DFT results

compound & symmetry & system & functional & remark & result \\
\hline
Cr5Al2C3 & R-3m & - & r2SCAN & - & crystallographic density Dx 5.36 g/cm³; energy above the convex hull of competing phases 18 meV atom⁻¹; E_coh per atom 4.83 eV per atom; Fermi-level density of states 0.49 per eV per atom \\
Ca2NF & R-3m & (0001) surface & r2SCAN & may be polar & γ_surf 1.24 J/m2 \\
BaCu3S3 & Pnma & - & r2SCAN+rVV10 & - & formation energy -0.88 eV per atom \\
fluorite-type In2Pt & - & - & r2SCAN & - & rutile-phase energy relative to the reference structure 182 meV atom⁻¹ \\
Ti5O2 & C2/c & - & PBEsol+DMFT at 600 K with a fixed double counting, paramagnetic & - & paramagnetic DMFT band gap 0.0 eV; ratio of the DMFT effective mass to the band mass 1.21; Sommerfeld parameter γ per f.u. in dynamical mean-field theory (DMFT) 8.8 mJ/(mol K²); DMFT local moment μ_loc (instantaneous) 1.619 Bohr magnetons; local magnetic moment at long times in dynamical mean-field theory 0.11 Bohr magnetons \\
Ca4H6O & No. 137 & - & HSE06 & - & calculated band-gap energy 4.17 eV \\
FeSSb & No. 14 & - & the RPA on a reaction (on r2SCAN's orbitals) & - & RPA-calculated energy change on liberating solid sulfur 1.18 eV per S atom \\
ClFeO7Te3 & No. 14 & - & the RPA on the spins' coupling (on r2SCAN+U's orbitals) & - & RPA ferromagnetic stabilization energy -19 meV per magnetic atom \\
hexagonal MnNiGa & P63/mmc & - & the RPA on formation and cohesion (on r2SCAN's orbitals) & from α-Mn & ΔEf^RPA -0.35 eV per atom \\
Ca7La & No. 225 & spin-unpolarized & r2SCAN & - & formation energy 0.06 eV per atom \\
A-site-ordered perovskite Cu3Fe4O12Sr(310) slab & - & - & r2SCAN & - & γ_surf 1.19 J/m2 \\
tellurium dibromide (TeBr2) & No. 1 & (01-1) slab & r2SCAN+rVV10 & - & γ_surf 0.17 J/m2 \\